r2SCAN gives a (100)-oriented CuAgCs2Br6 surface [I4/mmm] (d_slab = 14.8 Å) an E_vac − E_CBM of 5.89 eV. r2SCAN gives the (10-10) surface of RbVBr3 [P63/mmc] (6.3 Å film) an E_vac − E_CBM of 1.88 eV. r2SCAN+SOC predicts that the (11-20) surface of SrAuAs [P-6m2] (4.4 Å film) has an E_vac − E_CBM of 2.93 eV. HISS gives a (100)-oriented ordered Ga0.4Al0.6Sb surface [I-4m2] (d_slab = 8.7 Å) an E_vac − E_CBM of 3.88 eV. HSE06 gives a sheet of Bi2CaS4 an E_vac − E_CBM of 4.75 eV. HSE06 gives the (11-20) surface of Pb2SnS2Te [P-3m1] (8.5 Å film) an E_vac − E_CBM of 3.24 eV. PBEsol gives the (311) face of gray tin (tin) (5.9 Å layer with hydrogen surface passivation) an E_vac − E_CBM of 3.69 eV. rev-vdW-DF2 gives a (100)-oriented Sn2Pt2NbSc surface [Pmn2_1] (d_slab = 8.8 Å) an E_vac − E_CBM of 4.24 eV. HSE12s gives a sheet of Te2As2S [R-3m] (3L) an E_vac − E_CBM of 3.92 eV. LDA gives a (100)-oriented Hg2CdSe2Te surface [Cmc2_1] (d_slab = 19.8 Å) an E_vac − E_CBM of 5.00 eV. HISS predicts that a (110)-oriented Ga2PBi surface [I-42d] (d_slab = 6.2 Å) has an E_vac − E_CBM of 4.47 eV. LDA predicts that a (110)-oriented B2CS surface [I-42d] (d_slab = 10.2 Å) has an E_vac − E_CBM of 4.76 eV. r2SCAN+rVV10 gives the (11-20) surface of Al4P2AsSb [P3m1] (6.0 Å film) an E_vac − E_CBM of 4.43 eV. PBEsol predicts that the (100) surface of Cs2RhF4Cl2 [I4/mmm] (3.5 Å film) has an E_vac − E_CBM of 5.88 eV. WC gives a (010)-oriented ordered Mg0.5Cd0.5S surface [Pmmn] (d_slab = 7.9 Å) an E_vac − E_CBM of 4.18 eV. HISS gives the (11-20) surface of Sr2NH [R-3m] (13.2 Å film) an E_vac − E_CBM of 1.13 eV. PBEsol predicts that the (11-20) surface of KLaS2 [R-3m] (10.6 Å film) has an E_vac − E_CBM of 2.17 eV. rVV10 predicts that a sheet of SnTeS4 [Pmn21] (4 layers) (remark: doubtful) has an E_vac − E_CBM of 5.61 eV. HISS predicts that the (001) surface of Zn2SiF8 [C2/m] (8.5 Å film) has an E_vac − E_CBM of 2.67 eV. PBEsol predicts that a (100)-oriented VCoO4 surface [C2/m] (d_slab = 16.6 Å) has an E_vac − E_CBM of 7.32 eV. vdW-DF3-opt1 gives a (001)-oriented CsF2 surface [I4/mmm] (d_slab = 14.2 Å) an E_vac − E_CBM of 6.82 eV. PBEsol gives a (11-20) film of BiZnFr (thickness ≈ 9 Å, As substituted for the outermost Bi) an E_vac − E_CBM of 2.52 eV. rVV10 gives a sheet of TiHf3S2Se6 [C2/m] (1 monolayer) an E_vac − E_CBM of 5.43 eV. PBEsol gives a (010)-oriented ordered InP0.5As0.5 surface [Cm] (d_slab = 6.3 Å) an E_vac − E_CBM of 4.61 eV.